Calculated properties

According to r2SCAN+U shifted to the HSE06 gap, triclinic BaBiCoO4 (P-1) has a RI (long-wavelength limit) of 1.98, a high-frequency relative permittivity of 3.94, a real refractive index (589 nm) of 2.05, a static electronic birefringence of 0.136, a double refraction for 589 nm light of 0.165 and an Abbe number of 20.

At the DFT-r2SCAN level, orthorhombic CaSc5In6 (Immm) shows a mean Ca Bader volume of 14.0 Å3, a mean Sc Bader volume of 13.7 Å3 and a mean In Bader volume of 32.5 Å3.

According to r2SCAN + spin-orbit coupling, monoclinic NbBr4 (C2/m) has a r2SCAN+SOC band gap of 1.04 eV.

At the DFT-r2SCAN level, Rh2Zr2O7 (Fd-3m) shows a heat of formation of -2.37 eV per atom.

At the DFT-r2SCAN level, hexagonal Zr6CrSi2 (P-62m) shows a 4d orbital population per Zr atom (occupied states) of 3.1, an occupied Zr 4d band center relative to the Fermi level of -1.60 eV, a 3d orbital population per Cr atom (occupied states) of 5.1, an occupied Cr 3d band center relative to the Fermi level of -1.95 eV, a 3p orbital population per Si atom (occupied states) of 3.1 and an occupied Si 3p band center relative to the Fermi level of -2.54 eV.

According to DFT-r2SCAN, monoclinic Ti6VS12 (C2/m) has a heat of formation of -1.54 eV per atom.

According to r2SCAN+rVV10, Sr4ZnGa (P4/mmm) has a second-order elastic constant C11 of 43.6 GPa, a second-order elastic constant C12 of 10.8 GPa, a second-order elastic constant C13 of 12.8 GPa, a second-order elastic constant C33 of 32.0 GPa, a second-order elastic constant C44 of 13.6 GPa and a second-order elastic constant C66 of 17.5 GPa.

At the r2SCAN+rVV10 level, monoclinic Cs2NpSe3 (C2/m) shows a DOS effective mass md* of the conduction band of 9.3 m0, a NC (300 K) of 7.2e+20 per cm³, an energy offset of the next same-spin conduction band of 0.00 eV, a mh of 5.1 m0, a hole DOS effective mass of 6.1 m0 and a valence-band effective DOS at room temperature of 3.8e+20 per cm³.

At the DFT-r2SCAN level, orthorhombic Pd4Si (Fdd2) shows an intensity reflection coefficient at 450 nm of 51 %, an intensity reflection coefficient at 550 nm of 55 %, an intensity reflection coefficient at 633 nm of 58 % and an intensity reflection coefficient at 650 nm of 59 %.

According to r2SCAN+rVV10, NaScGa2I6 (R3) has a 3d orbital population per Sc atom (occupied states) of 1.6, a 4s orbital population per Ga atom (occupied states) of 1.9, a mean energy of the filled gallium 4s states measured from the valence band edge of -3.60 eV, a 4p orbital population per Ga atom (occupied states) of 1.1, a 5p orbital population per I atom (occupied states) of 5.3 and a mean energy of the filled iodine 5p states measured from the valence band edge of -2.37 eV.

According to DFT-r2SCAN, monoclinic Sc3Zr2 (C2/c) (remark: metallic, and in good metals electrons carry most of the heat) has a K/G of 1.80, a longitudinal wave velocity of 5.29 km/s, a vt of 2.99 km/s, a Debye sound velocity vD of 3.33 km/s, a Debye temp. of 343 K and a κ_min of 0.75 W/mK.

According to r2SCAN+rVV10, BaSnSiSe4 (P21/m) has a crystal density of 4.98 g/cm3.

According to r2SCAN+rVV10, triclinic C20H12Cl4N2O2 (P-1) has a shortest H–O bond length of 0.99 Å, a shortest C–H bond length of 1.08 Å, a shortest C–N bond length of 1.16 Å, a shortest C–O bond length of 1.32 Å, a closest C–C contact distance of 1.38 Å and a shortest C–Cl bond length of 1.72 Å.

At the DFT-r2SCAN level, tetragonal Ta2Ru5B2As (P4/mbm) shows a heat of formation of -0.54 eV per atom.

At the r2SCAN+U level, trigonal RbKPuF6 (P-31c) shows a magnetic moment at the Pu site of 3.51 μB.

At the DFT-r2SCAN level, trigonal CuPdAsO6 (P-31c) shows a magnetic moment of 0.22 Bohr magnetons per atom.

According to DFT-r2SCAN, Pd4Ag3Au (I4/mmm) has a 4d orbital population per Pd atom (occupied states) of 9.5, an occupied Pd 4d band center relative to the Fermi level of -1.98 eV, a 4d orbital population per Ag atom (occupied states) of 9.8, an occupied Ag 4d band center relative to the Fermi level of -4.27 eV, a 5d orbital population per Au atom (occupied states) of 9.7 and an occupied Au 5d band center relative to the Fermi level of -3.99 eV.

According to DFT-r2SCAN, tetragonal BaZn2SnSi (I4mm) has an avg. Im ε_inter for λ from 800 to 2500 nm of 17.

According to r2SCAN+rVV10, orthorhombic CsCoScSe3 (Cmcm) has a splitting between the top valence band and the next same-spin band of 0.28 eV.

At the DFT-r2SCAN level, tetragonal ScRh4CuGa2 (P4/mmm) (remark: metallic, and in good metals electrons carry most of the heat) shows a K/G of 2.32, a longitudinal wave velocity of 5.61 km/s, a vt of 2.94 km/s, a Debye sound velocity vD of 3.28 km/s, a Debye temp. of 407 K and a κ_min of 1.1 W/mK.

At the DFT-r2SCAN level, monoclinic RbBS3 (P2_1/c) shows a mh* (6° from a) of 1.6 m0, an effective hole mass parallel to b of 1.9 m0 and a m* of holes at 6° from the normal to (001) of 3.1 m0.

According to r2SCAN+rVV10, monoclinic Eu2SiSe4 (P2_1/m) has a Vzz(Si) of 0.42 ×10²¹ V/m² and an EFG asymmetry (Si) of 0.06.

According to r2SCAN+rVV10, trigonal BaSrAg2P2 (P-3m1) has a hydrostatic pressure coefficient of the energy gap of -9.6 meV/GPa, a calculated band gap volume deformation potential of 0.57 eV, a calculated aV (lowest direct gap) of -3.72 eV and a bulk modulus −V(∂P/∂V) of 59.5 GPa.

According to DFT-r2SCAN, triclinic RhSi4P4 (P1) has an imaginary part of the dielectric constant due to interband transitions at 3 eV of 13 and an imaginary part of the dielectric constant due to interband transitions at 5 eV of 17.